HISS predicts that Zr3PtNiMnAl3 [P-6] has a calculated energy band gap of 0.00 eV.